Computed values

HgSn₄Se₅ [I4/mmm]
functional: HSE
calculated Eg: 0.00 eV

InAuNi₂ [Fm3̄m]
functional: MGGAC
calculated Eg: 0.00 eV

Co₃Mn₂Ge [P3̄m1], pressurized to 6 GPa
functional: HSE
remark: doubtful: the cell isn't fully relaxed
calculated Eg: 0.00 eV

ScBN₂ [P3m1]
functional: HSEsol
calculated Eg: 3.06 eV

Rh₃TiCa₂ [R3̄m], (112̄0) biaxial strain, ε = +3.6%
functional: r²SCAN
calculated Eg: 0.00 eV

ScBi2Se4 [R-3m]
functional: r²SCAN
calculated Eg: 0.00 eV

Cu₆Hf₂C [Fm3̄m]
functional: vdW-DF-cx
calculated Eg: 0.00 eV

barium tetragermanate [P321], (112̄0) biaxial strain, ε = +1.6%
functional: HSE03
calculated Eg: 4.83 eV

Hg₅PbSe₆ [C2/m]
functional: LDA
calculated Eg: 0.00 eV

ReSnTeS2Se [Cm], -3% biaxial strain in the (010) plane
functional: HISS
calculated Eg: 0.00 eV

tin telluride [P6₃/mmc]
functional: HSE
calculated Eg: 0.00 eV
lab value: SnTe (phase not stated): band gap 0.3 eV (4.2 K, direct, band order inverted at L)

AlZn₂NO₂ [Cmc2₁]
functional: HSE
calculated Eg: 3.27 eV

C₄H₄TlI₃N₂ [P1̄], pressurized to 2 GPa
functional: HSEsol
calculated Eg: 2.46 eV

Cs2AuBi [Cmcm], -3% biaxial strain in the (100) plane
functional: r²SCAN
calculated Eg: 1.18 eV

Ru2AgCu4 [R3m], +2.25% biaxial strain in the (0001) plane
functional: r²SCAN
calculated Eg: 0.00 eV

ordered La₃Ga₀.₇₅Al₀.₂₅ [P4/mmm]
functional: HSE
calculated Eg: 0.00 eV

Ag₃PSe₄ [Pmn2₁], (001) biaxial strain, ε = -1.5%
functional: HSE
remark: doubtful: this method may have relaxed the cell to another structure than the given one
calculated Eg: 1.36 eV

stannite-type copper cadmium tin sulfide, uniaxial ε_[100] = +1%, ε⊥ = 0
functional: HSE
calculated Eg: 1.21 eV
lab value: unstrained Cu2CdSnS4 (I-42m): optical gap 1.37 eV

V₂TiHfSe₂Te₆ [P1]
functional: HISS
calculated Eg: 0.00 eV

Zn₂PdIr₂FeTi₂ [P4̄m2]
functional: WC
calculated Eg: 0.00 eV

Sn₄CGe₃ [P3m1], [0001], [11̄00] shear strain component = +1.8%
functional: GGA-PBEsol
calculated Eg: 0.00 eV

Pd₈PtBa₃ [R3̄m]
functional: AM05
calculated Eg: 0.00 eV

Cd₂Na₂PSb [R3m]
functional: GGA-PBEsol
calculated Eg: 0.00 eV

W₃NbSe₆Te₂ [P6̄m2], +1.6% uniaxial strain parallel to [11̄00]
functional: HSE06+D3(BJ)
calculated Eg: 0.00 eV

AuV₂ [C2/m], (100) biaxial strain, ε = -0.5%
functional: HSE
calculated Eg: 0.00 eV

niobium gallium carbide [R3̄m], lattice fixed to that of V₂GaC
functional: HSE12s
calculated Eg: 0.00 eV

Al₄Mg₄Cr₃ [Cm], lattice fixed to that of Cr₃Al₄In₄
functional: GGA-PBEsol
calculated Eg: 0.00 eV

HfMg₂O₄ [C2/m]
functional: LDA
calculated Eg: 3.76 eV

ZnBa₃Se₄ [R3̄c]
functional: SG4
calculated Eg: 1.63 eV

D019 WIr3 [P63/mmc], +4.5% shear strain between [11-20] and [1-100]
functional: GGA-PBEsol
calculated Eg: 0.00 eV

Al₅GaP₅As [P3m1], (0001) biaxial strain, ε = -3.6%
functional: sX-LDA
calculated Eg: 1.10 eV

GaCu₂La [R3̄m]
functional: HSE
calculated Eg: 0.00 eV